Calculated properties

Calculations on the Mo2Cr(0001) surface in P-3m1, #164 (film 7.9 angstroms in thickness) with DFT-PBEsol yield a surface energy of 3.33 J/m2.
Calculations on a sheet of In3Ga3STe5 in Cm (1 layer) with rVV10 yield a mean electron mass of 0.29 m_e.
With DFT-PBEsol, we obtain for a neutral vacant Al site (Va(Al)) in NbVAl2 in P4/mmm, #123 (32-atom cell, chemical potentials of the pure elements) a defect formation energy of 2.80 eV.
With r2SCAN+rVV10, we obtain for W on the vanadium site (W(V)) (site 1 of 4) in V2O3F3 in P1, #1 (substituted fraction x = 1/12) a net spin moment of the cell of 7 μB and a largest spin moment on one atom of 0.781 μB.
Calculations on Bi on the Se site (Bi(Se)) in MgHgZn2Se4 in I-42m, #121 (substituted fraction x = 1/16) with r2SCAN+D3(BJ)-ATM (remark: doubtful: it includes the strain energy of another functional's geometry) yield a substitution energy of 2.78 eV.
With PET-OMat-S (machine-learned potential), we obtain for the SrScAgSSe2(1 1 0) surface in Cmcm, #63 (film 7.7 angstroms in thickness) a surface energy of 0.45 J/m2.
With PBEsol+DMFT, we obtain for the η-Mn3N2(1 1 0) surface in I4/mmm, #139 (film 5.9 angstroms in thickness) (remark: not the ground state) a largest lasting moment of a d shell in the paramagnet of 4.463 μB and a largest instantaneous moment of a d shell of 4.526 μB.
Calculations on a (10-10) film of KSrBi (about 10 Å thick, with Sb for the outermost Bi) with optPBE-vdW yield a computed band gap of 0.00 eV.
Calculations on N on the O site (N(O)) (site 2 of 2) in a sheet of MoO2Cl2 (N doping level: 12.5%) with DFT-PBEsol yield a net spin moment of the cell of 1 μB and a largest spin moment on one atom of 0.321 μB.
With HSE06@PBE, we obtain for BZrN2Cl in I-4m2, #119 a computed smallest direct gap of 4.324 eV.
Calculations on a neutral vacant Al site (Va(Al)) (site 1 of 3) in ordered Ga0.25Al0.75Sb in Pm, #6 (32-atom cell, chemical potentials of the pure elements) with PET-OMat-S (machine-learned potential) yield a defect formation energy of 2.33 eV.
With DFT (LDA), we obtain for the NaHgF3(11-20) surface in R3c, #161 (film 8.8 angstroms in thickness) an electron affinity of 5.45 eV.
Calculations on ordered Mg0.5Zn0.5Se in Pmn21, #31 with SevenNet-0 (machine-learned potential) yield an energy of formation of -0.98 eV/atom.
Calculations on Sn on the Ta site (Sn(Ta)) in CuAl2-type Ta2Ni in I4/mcm, #140 (substituted fraction x = 1/16) with DFT (r2SCAN) yield a lattice constant a of 6.193 Å, a lattice constant c of 4.860 Å, a mean distance from the doped site to its 15 nearest neighbours of 3.017 Å and a change in volume per atom of 0.470 %.
With OFR2, we obtain for a neutral Mo vacancy (site 1 of 2) in WTiMo2S8 in Pmm2 (24-atom cell) a density of states within about 0.4 eV of the Fermi level of 0.595 states/eV per atom.
With mBEEF, we obtain for TiPt2Zn2 in C2/m, #12 (remark: doubtful: it includes the strain energy of another functional's geometry) an energy of formation of -0.69 eV/atom.